Computed values

Within PBEsol+U, La2FeAlO6 in I4/m, tetragonal (remark: not the ground state) is found to have a magnetic moment of 0.50 μB/atom.
Within GGA-PBEsol, KHClI in Pm, monoclinic is found to have a lattice parameter b of 4.601 Å, a density ρ of 2.340 g/cm^3, a mean distance to the closest neighbouring atom of 2.047 Å and a mean nearest-neighbour distance of Cl of 1.385 Å.